formula & symmetry & case & functional & average DOS within approximately ±0.4 eV of the Fermi level [states/eV per atom] \\
\hline
AlB2-type hafnium diboride & P6/mmm & neutral O in an interstitial position, periodic cell with 24 atoms & DFT-r2SCAN & 0.129 \\
tungsten hafnium selenide (WHf3Se8) & Pmm2 & P incorporated on the Se sublattice (site 2 of 4), site fraction 1/16 & optB88-vdW & 0.410 \\
HfTiTe2Se2 & - & 2D sheet & DFT-r2SCAN & 0.256 \\
hafnium tantalum carbide (HfTa7C5) & R3m & - & DFT-PBE & 0.411 \\
zirconium titanium silicide (ZrTiSi2) & Pmn2_1 & Ta incorporated on the Ti sublattice, doped with 25% tantalum & DFT-PBEsol & 0.388 \\
CaF2-type cobalt disilicide & - & Sn incorporated on the Si sublattice, site fraction 1/16 & DFT-PBE & 0.350 \\
hafnium zinc germanide (HfZn2Ge) & P4/mmm & neutral C in an interstitial position, periodic cell with 32 atoms & DFT-PBEsol & 0.324 \\
InGa2SbBi2 & P3m1 & neutral Sb vacancy, periodic cell with 24 atoms & DFT (LDA) & 0.266 \\